ScSb3Se4Te2 [No. 8] | rVV10 (remark: doubtful) | hole mass (harmonic mean over directions): 0.427 m_e
HfPt2O6 [No. 162] | BLYP (remark: doubtful) | hole mass (harmonic mean over directions): 2.270 m_e
CsSnTe2S [No. 1] | DFT-LDA | hole mass (harmonic mean over directions): 0.502 m_e
Ra2SO [No. 44] | HSE06 hybrid DFT | hole mass (harmonic mean over directions): 0.975 m_e | energy of mixing from RaO and RaS in the P63/mmc structure: 92.20 meV/atom
CsBiS2 [No. 166] | GGA-PBEsol | hole mass (harmonic mean over directions): 0.723 m_e | shear modulus (Hill average): 22.76 GPa | Young's modulus (Hill average): 57.67 GPa | elastic constant C11: 71.41 GPa | elastic constant C12: 20.10 GPa
CsRbIn2I6 [No. 8] | r2SCAN meta-GGA (remark: doubtful) | hole mass (harmonic mean over directions): 1.496 m_e
LiPbSeI [No. 160] | r2SCAN meta-GGA | hole mass (harmonic mean over directions): 0.800 m_e
Rb4ZnP2 [No. 166] | GGA-PBEsol | hole mass (harmonic mean over directions): 1.759 m_e | shear modulus (Hill average): 7.64 GPa | Young's modulus (Hill average): 19.81 GPa | elastic constant C11: 28.68 GPa | elastic constant C12: 10.58 GPa
KNaZn2As2 [No. 164] | GGA-PBEsol | hole mass (harmonic mean over directions): 0.088 m_e | shear modulus (Hill average): 25.72 GPa | Young's modulus (Hill average): 62.73 GPa | elastic constant C11: 122.5 GPa | elastic constant C12: 38.64 GPa
Ca4SnGeP4 [No. 8] | HSEsol | hole mass (harmonic mean over directions): 0.327 m_e
Rb2NbSeBrCl4 [I4mm] | GGA-PBEsol | hole mass (harmonic mean over directions): 1.718 m_e | shear modulus (Hill average): 6.45 GPa | Young's modulus (Hill average): 16.55 GPa | elastic constant C11: 25.30 GPa | elastic constant C12: 5.74 GPa | elastic constant C13: 9.01 GPa
RbSnAs [No. 156] | DFT-LDA | hole mass (harmonic mean over directions): 0.255 m_e | shear modulus (Hill average): 17.21 GPa | Young's modulus (Hill average): 43.73 GPa | elastic constant C11: 63.08 GPa | elastic constant C12: 18.27 GPa
Ca2InSbO6 [No. 12] | r2SCAN meta-GGA | hole mass (harmonic mean over directions): 1.677 m_e
Li2CaCl2Br2 [Cmmm] | GGA-PBEsol | hole mass (harmonic mean over directions): 0.857 m_e | shear modulus (Hill average): 9.36 GPa | Young's modulus (Hill average): 24.62 GPa | Poisson's ratio (Hill average): 0.315 | longitudinal speed of sound in a polycrystal: 3.444 km/s
Li2ZnSnTe4 [No. 121] | GGA-PBEsol | hole mass (harmonic mean over directions): 0.262 m_e | shear modulus (Hill average): 10.93 GPa | Young's modulus (Hill average): 29.18 GPa | elastic constant C11: 42.03 GPa | elastic constant C12: 29.34 GPa
TiRhBi [No. 216] | r2SCAN meta-GGA | hole mass (harmonic mean over directions): 0.575 m_e